| Compound | Space group | Case | Method | Remark | Result |
|---|---|---|---|---|---|
| fluorinated rutile TiO$_{2}$(110) surface with 5.2 terminal and 5.2 bridging F atoms per nm² | - | etch step *TiF2 + HCl(g) → *TiF2-Cl + H (on 1 O) (HCl splitting its H-Cl bond), at a site where one Ti atom starts bonded to O at 1.86, O at 1.90, O at 1.90, O at 2.02, F at 1.97, F at 1.97 Å, 1.15 nm² cell | HSE06-D3(BJ)//r²SCAN+rVV10 | not checked against measurements; sensitive to the slab's thickness; the surface is metastable, as it has a lower form | ΔE$_{ads}$ before reaction (negative if bound) -0.25 eV |
| amorphous SiO$_{2}$ with 4.1×10¹⁴ OH/cm² | - | Si2Cl6 adsorbed on a full inhibitor layer of (dimethylamino)trimethylsilane (bound by SiMe3(NMe2) + H* → SiC3H9* + C2H7N; 2.8 per nm²), 1.45 nm² cell | transition-state theory on HSE06-D3(BJ)//r²SCAN+rVV10 | not checked against measurements; one patch of a glass that a learned potential made; the slab has a lower form; with estimated vibrations | log10 of the rate coefficient for molecular desorption in s⁻¹ at 250 °C 12.1 |
| tetragonal (P42/nmc) ZrO2 with La on 12.5% of the cation sites and compensating vacancies on 3.12% of the O sites, with the dopants filling adjacent cation planes in turn, normal to the polar phase's a axis | - | stress-free, Zr28La4O62 cell | HSE06 hybrid DFT | not checked against measurements; the tetragonal cell is distorted, and is tetragonal only on average | theoretical energy band gap (counting any defect levels) 5.56 eV |
| Ir(111), with a quarter layer of O in fcc hollows (2×2) | - | Cl atom (bonded to Ir of the surface; one of 3 alike) of reacted GeCl4 (split into ClGe (on Ir) and 3 × Cl (on Ir)), coverage 0.98 per nm² | r²SCAN on r²SCAN+rVV10 geometries | other products may be lower | net Bader charge of the chlorine atom in the ground state -0.40 e; Bader charge of Cl with the core hole (hole charge included) 0.06 e; increase in the adsorbate's Bader electron population with the core hole (an overestimate of the charge transfer) 0.67 |
| polar orthorhombic (Pca21) HfO$_{2}$ with Lu on 18.8% of the cation sites and compensating vacancies on 4.69% of the O sites | - | stress-free, one quasi-random Hf26Lu6O61 cell | GGA-PBEsol | not checked against measurements; the polar phase is strongly distorted; a more distorted form of the stress-free polar phase is lower | average high-frequency dielectric constant ε$_{∞}$ 4.93 |
| molybdenum | Im-3m | $\mathrm{C_{i}}$ defect, most stable site, C next to 6 Mo, C taken from CH4 with release of H2 | PBEsol on rescaled r²SCAN geometries | the same calculation in r2SCAN missed its lab check on heats of solution | solution energy E$_{sol}$ excluding zero-point energy 2.62 eV; solution energy E$_{sol}$ with r²SCAN ZPE 2.09 eV |
| [Pd(OH)$_{4}$]²⁻ dissolved in water | - | square planar, singlet | ωB97M-V/SMD//B3LYP-D4 with no outer waters | - | energy of the highest occupied molecular orbital -8.207 eV; LUMO energy (may be a diffuse state) 0.993 eV; continuum solvation free energy ΔG$_{solv}$ -947.9 kJ mol⁻¹; dipole moment relative to the centre of mass 0.05 D |
| amorphous InGaZnO_x (In/Ga/Zn molar ratio 2/2/1) | - | Ga atom (neighbours O at 1.86, 1.88, 1.89, 2.02 and 2.08 Å; nearest metal Ga at 3.03 Å; 2.83 Å from the defect) at interstitial H (charge +1; as a hydroxyl; nearest metals Ga at 2.5 Å, In at 2.7 Å, Ga at 2.8 Å, Zn at 2.8 Å and In at 2.9 Å) | LAK on r²SCAN geometries | such values missed their lab check; a learned potential made the glass | ⁷¹Ga quadrupole coupling constant (C_Q) -19.8 MHz; asymmetry η$_{Q}$ of the quadrupole coupling tensor 0.88 |
| amorphous InGaZnO_x (In/Ga/Zn molar ratio 3/1/1) | - | O atom (bonded to 1 In and 2 Ga; 3.30 Å from the defect) at an O vacancy (charge 0; the missing O was bonded to 3 In and 1 Ga; nearest metals Ga at 1.6 Å, In at 1.8 Å, In at 2.4 Å, In at 2.7 Å and In at 3.4 Å) | HSE06 on r²SCAN geometries | such values missed their lab check; a learned potential made the glass | ¹⁷O C_Q 5.78 MHz |
| β-Si$_{3}$N$_{4}$(0001) slab carrying 6.0 OH and 6.0 NH surface groups per nm² | - | reaction O-H* + Mo(MeCp)(CO)2(NO) → O-Mo(CO)2(NO)* + MeCpH (Mo(MeCp)(CO)2(NO) = dicarbonyl(methylcyclopentadienyl)(nitrosyl)molybdenum), 1.50 nm² cell, gas at 10 Pa | transition-state theory on HSE06-D3(BJ)//r²SCAN+rVV10 | r2SCAN+rVV10 missed its lab check on sticking probabilities; a higher saddle may lie on the way; an unconfirmed saddle; the slab has a lower form | lg(r$_{net}$ / s⁻¹) per site, competing pathways excluded, T = 150 °C -10.5; lg(r$_{net}$ / s⁻¹) per site, competing pathways excluded, T = 250 °C -8.8; lg(r$_{net}$ / s⁻¹) per site, competing pathways excluded, T = 350 °C -7.7; lg(r$_{net}$ / s⁻¹) per site, competing pathways excluded, T = 450 °C -6.8 |
| CH3CH(CH)NC(CH3)NCH(CH2)CH3 adsorbed on Co(0001) | - | - | RPBE//rev-vdW-DF2 | the same calculation in rev-vdW-DF2 missed its lab check | formation energy relative to CH$_{4}$(g), NH$_{3}$(g) and H$_{2}$(g) 10.85 eV |
| gas-phase ion-pair formation e⁻ + Mg(OH)(OiPr) → Mg(OiPr)⁺ (rearranged) + OH⁻ + e⁻ | - | - | B2GP-PLYP-D3(BJ)//ωB97X-D3(BJ) | not checked against measurements | thermochemical threshold E$_{th}$(0 K) 10.01 eV |